At the hybrid DFT (HSE06) level, Na3MnBr6 (C2/c) shows a calculated energy band gap of 0.8 eV. At the DFT (r2SCAN) level, V₅Mo₇ intermetallic (C2/m, monoclinic) (remark: metallic, and in good metals electrons carry most of the heat) shows a bulk/shear modulus ratio of 2.70, a longitudinal sound velocity of 6.40 km/s, a transverse elastic wave velocity vt of 3.19 km/s, a Debye-averaged speed of sound of 3.58 km/s, a Debye temp. of 436 K and a minimum lattice thermal conductivity κ_min of 1.2 W m-1 K-1. According to DFT (r2SCAN), Dy₂InGe₂ (dysprosium indium germanide) (P4/mbm, tetragonal) has a number of 5d electrons per dysprosium atom in filled states of 2.2, a DOS-weighted average of E − EF over occupied Dy 5d states of -2.68 eV, a number of 5s electrons per indium atom in filled states of 1.1, a DOS-weighted average of E − EF over occupied In 5s states of -5.80 eV, a number of 5p electrons per indium atom in filled states of 2.0 and a DOS-weighted average of E − EF over occupied In 5p states of -3.44 eV. According to DFT (r2SCAN), YSc₄Ru₅ intermetallic (P4/mmm, tetragonal) has an electric field gradient Vzz at Y of -4.22 ×10²¹ V/m² and an EFG asymmetry parameter η at the Y site of 0.00. At the DFT (r2SCAN) level, CaIrO3-type aluminum oxide (Cmcm, orthorhombic) shows a density of states effective mass for electrons of 0.38 m₀, a Nc at 300 K of 5.8e+18 per cm³, an energy distance from the lowest conduction band to the next of 2.08 eV, an effective mass of holes of 1.2 m₀, a hole density-of-states effective mass of 2.5 m₀ and an effective density of states in the valence band at 300 K of 9.9e+19 per cm³. At the DFT (r2SCAN) level, Y3Sn4 (Cmcm) shows a second-order elastic constant C11 of 103 GPa, a second-order elastic constant C12 of 45.5 GPa, a second-order elastic constant C13 of 47.5 GPa, a second-order elastic constant C22 of 121 GPa, a second-order elastic constant C23 of 40.1 GPa and a second-order elastic constant C33 of 105 GPa. At the DFT (r2SCAN) level, Zr₂Pd₂Zn₃ intermetallic (C2/m, monoclinic) shows a Fermi-level density of states of 0.54 per eV per atom. At the DFT (r2SCAN) level, Ti₇VN₈ (titanium vanadium nitride) (Fm3̄m, cubic) (remark: metallic, and in good metals electrons carry most of the heat) shows a bulk/shear modulus ratio of 1.44, a longitudinal sound velocity of 10.1 km/s, a transverse elastic wave velocity vt of 6.06 km/s, a Debye-averaged speed of sound of 6.70 km/s, a Debye temp. of 944 K and a minimum lattice thermal conductivity κ_min of 2.8 W m-1 K-1. According to r²SCAN + SOC, BaP₃ (barium phosphide) (P2₁/c, monoclinic) has a hole-band spin splitting of 0.00 meV, a spin-splitting coefficient αVB of 0.00 eV Å, a SOC-induced conduction-band spin splitting of 0.00 meV and a spin-splitting strength α in the conduction band of 0.00 eV Å. According to DFT (r2SCAN), Sc₃CuAu₂ intermetallic (P4/mmm, tetragonal) has a shortest Sc–Cu distance of 2.83 Å and a shortest Sc–Au distance of 2.92 Å. According to r²SCAN+rVV10, dibarium nitride (Ba₂N) (R3̄m, rhombohedral) has an electric field gradient Vzz at Ba of -7.98 ×10²¹ V/m², an EFG asymmetry parameter η at the Ba site of 0.00, a Ba quadrupolar coupling constant CQ (absolute value) of 45.6 MHz, a highest pure quadrupole resonance frequency of barium of 22.8 MHz, an electric field gradient Vzz at N of 0.39 ×10²¹ V/m² and an EFG asymmetry parameter η at the N site of 0.00. At the DFT (r2SCAN) level, Hf₄Ru₃Ir intermetallic (I4/mmm, tetragonal) shows an ωp of 4.35 eV, a root-mean-square Fermi velocity of 5.55 ×10⁵ m/s, a ρλ of 15.7 ×10⁻¹⁶ Ω m², an ωp,min of 3.77 eV, a max. plasma freq. of 4.61 eV and a ρλ product along the best axis of 13.8 ×10⁻¹⁶ Ω m².